* Ga7Te10 in R32, at 4 GPa: DFT-r2SCAN mh* (harmonic average over directions) 1.369 m0
* Zn2SnGeO6 in R3, +1% biaxial strain in the (0001) plane: SevenNet-0 (machine-learned potential) atomic volume 10.9 A^3/atom
* Ag5CuSn2 in Pm: PET-MAD-S 1.6 (machine-learned potential) ΔEf 0.06 eV atom⁻¹
* ReMoS2Se2 in P3m1: PBE+D3(BJ) ρ 7.682 g/cm3, ⟨dNN⟩ 2.438 angstrom, lattice parameter a 3.183 angstrom, length of lattice vector c 12.42 angstrom, average nearest-neighbor distance at the 6-coordinate Re site 2.472 angstrom
* B2NSb in Amm2: r²SCAN+rVV10 (remark: doubtful) N(E) within ~0.4 eV of EF 0.264 states/eV per atom
* KScTi2O6 in Amm2, at 10 GPa: MACE-MPA-0 (machine-learned potential) atomic volume 11.4 A^3/atom
* WMoO6 in P4/mmm: DFT-PBE (remark: doubtful: it includes the strain energy of another functional's geometry) ΔEf -1.98 eV atom⁻¹
* hexagonal NiS, +3.6% biaxial strain in the (0001) plane, other dimensions held: DFT-PBE ⟨dNN⟩ 2.438 angstrom, shortest S–X distance (X in the first shell) 2.438 angstrom, maximum first-shell bond length around sulfur 2.438 angstrom
* cubic PbZrO3: DFT (LDA) ΔEf -2.78 eV atom⁻¹
* Ga2AsSb in P-4m2: LDA (VWN) (remark: doubtful: the k-mesh, or the interpolation on it, may be too coarse) N(E) within ~0.2 eV of EF 0.376 states/eV per atom
* NiPS3 in C2/m, +1% biaxial strain in the (001) plane, other dimensions held: SCAN net magnetic moment μ 0.00 μB per atom
* H2CdSnO4 in Pm: DFT (LDA) (remark: doubtful) mh* (harmonic average over directions) 1.619 m0
* SiSn in Pm-3m: DFT-PBE N(E) within ~0.2 eV of EF 0.552 states/eV per atom, Fermi-surface average of vF 13.15 10⁵ m/s, total energy with respect to the R3m structure 273.2 meV atom⁻¹
* CaMg7Sn4 in P-43m: DFT-PBE ΔEf -0.24 eV atom⁻¹
* Zr2TiSnS8 in P2/m, -0.75% uniaxial strain along [100]: DFT (LDA) N(E) within ~0.4 eV of EF 0.151 states/eV per atom, E_strain 0.421 meV atom⁻¹, longitudinal stress in uniaxial tension (+) or compression (−) -0.981 GPa
* Nb2W3C2N3 in Pm, +2% biaxial strain in the (010) plane: PET-OMat-S (machine-learned potential) atomic volume 11.1 A^3/atom